Computed values

formula & system & method & remark & result \\
\hline
surface reaction SiOC(CH$_3$)(CHC(CH$_3$)(O))(ads) → acac(ads) + Si(ads) on Mo(111) & acac: acetylacetonate & harmonic transition-state theory on RPBE//rev-vdW-DF2 & the barrier may be too low, as DFT didn't follow the whole path & log₁₀ of the forward rate constant k$_f$ (s⁻¹) at 200 °C 10.5; log₁₀ of the forward rate constant k$_f$ (s⁻¹) at 300 °C 11.0; log₁₀ of the forward rate constant k$_f$ (s⁻¹) at 400 °C 11.4; log10(k$_{rev}$/s⁻¹) at 300 °C, per site at unit coverages 4.3 \\
the reaction CH3NC* + O* → CH2NC* + OH* on Ru(0001) & - & harmonic transition-state theory on RPBE//rev-vdW-DF2 & - & common logarithm of the rate constant of the forward reaction in s⁻¹ per site, at 200 °C and unit coverages -2.0; common logarithm of the rate constant of the forward reaction in s⁻¹ per site, at 300 °C and unit coverages 0.5; common logarithm of the rate constant of the forward reaction in s⁻¹ per site, at 400 °C and unit coverages 2.2; log10(k$_{rev}$/s⁻¹) at 300 °C, per site at unit coverages 6.9 \\